| formula | symmetry | theory | computed band-gap energy [eV] |
|---|---|---|---|
| ScPS4 | P-1, No. 2 | r2SCAN+rVV10 | 1.99 |